formula, symmetry, theory, remark, result
Y4PdPt, Pmc21, DFT (r2SCAN), -, formation energy from the elements -0.81 eV/atom
CaCuO2, C2/m, the RPA on the spins' coupling (on r²SCAN+U's orbitals), too small to rank the orders, RPA energy gain of ferromagnetic over antiparallel alignment -1 meV per magnetic atom
LaNbF7, "C2/c, #15", r²SCAN+rVV10, -, calculated bandgap 2.61 eV
Cu3WSe5, "P-42_1m, #113", r²SCAN+rVV10, -, magnetic moment per atom 0.00 μB/atom
Ca2SnPF3, P1, DFT (r2SCAN), -, calculated minimum vertical gap between the valence and conduction bands 2.09 eV
SnNbF6, "C2/m, #12", r²SCAN+rVV10, -, maximum local magnetic moment 0.52 μ_B; μ_0M_s 0.00 T; magnetic energy difference ΔE = E_other − E_FM (lowest-energy other order) -5 meV per magnetic atom
Na3SmSb2, Ia-3, r²SCAN+rVV10, -, density ρ 3.93 g/cm^3; energy relative to competing phases 65 meV per atom
YScTe3, "Fddd, #70", r²SCAN+rVV10, -, formation energy from the elements -1.55 eV/atom